DFT results

bare ruthenium(0001), reaction [C4H9S]* + AlMe3 → Me* + [C4H9S]AlMe2* (AlMe3 = trimethylaluminium) at a full inhibitor layer of butanethiol (bound by BuSH → C4H9S* + ½ H2; 5.7 per nm²), less one molecule per cell,, surface cell area 1.57 nm² by r2SCAN+rVV10 (remark: not checked against measurements; the separated products may be too high) => reaction energy from the separated reactants to the separated products 1.24 eV
CH3OH(ads) → CH3O(ads) + H(ads) on Mo(110) at a PhEt precoverage of 1.7 nm⁻², 1.75 nm² cell, PhEt: ethylbenzene by optB88-vdW//rev-vdW-DF2 (remark: not checked against measurements; the search may have missed a lower arrangement of the layer) => reaction energy with each species adsorbed separately -1.60 eV
hydroxylated α-Al2O3(1-102), with 4.1 terminal OH and 4.1 bridging OH per nm², etch step *Al + *OH + HBr(g) → *Al-Br + H2O(g) (HBr turning OH into H2O), 1.22 nm² supercell by HSE06-D3(BJ)//r2SCAN+rVV10 (remark: not checked against measurements) => reaction energy from the separated reactants to the separated products -0.22 eV, reaction energy from the separated reactants to the separated products, at the best site found -0.56 eV, reaction energy before product desorption, relative to the separated reactants -1.75 eV
hydrogenated amorphous silicon carbonitride (SiCN:H) with 39% H (modelled as Si36N22C28H54), reaction Si-H + CH3OH → Si-OCH3 + H2 of one molecule with one Si-H bond, at one 1.5 Å bond picked as typical, with the attacked Si bonded to 1 H, 1 N and 2 C, and the leaving H to 1 Si by r2SCAN on r2SCAN+rVV10 geometries (remark: the same calculation in r2SCAN+rVV10 missed its lab check on reaction energies; the glass is a bond-switching model) => reaction energy E_rxn (w.r.t. the isolated molecule and bare glass, by-product outgassed, negative if downhill) -0.87 eV